Computed values

* PbAlO3 (P-31m): MACE-MPA-0 (machine-learned potential) (remark: without LO-TO splitting) highest phonon wavenumber at q = 0 (without LO–TO splitting) 557 1/cm
* CdSb2 (I4122): DFT (PBEsol) (remark: without LO-TO splitting) highest phonon wavenumber at q = 0 (without LO–TO splitting) 171 1/cm
* Cu2HgSiS4 (I-42m): r2SCAN meta-GGA (remark: without LO-TO splitting) highest phonon wavenumber at q = 0 (without LO–TO splitting) 505 1/cm
* Zn2Pt3Sr (P6/mmm): SevenNet-0 (machine-learned potential) (remark: without LO-TO splitting) highest phonon wavenumber at q = 0 (without LO–TO splitting) 199 1/cm
* CdSe (P3121): Stillinger-Weber (force field) (remark: doubtful; without LO-TO splitting) highest phonon wavenumber at q = 0 (without LO–TO splitting) 209 1/cm
* Al3BP3As (Pmm2), -1.5% biaxial strain in the (001) plane: DFT (PBEsol) (remark: without LO-TO splitting) highest phonon wavenumber at q = 0 (without LO–TO splitting) 654 1/cm
* GaCuBeSe3 (Cm): revPBE0+SOC (remark: without LO-TO splitting) highest phonon wavenumber at q = 0 (without LO–TO splitting) 515 1/cm
* Sc3As2Se (Immm): PET-OMAD-S (machine-learned potential) (remark: without LO-TO splitting) highest phonon wavenumber at q = 0 (without LO–TO splitting) 261 1/cm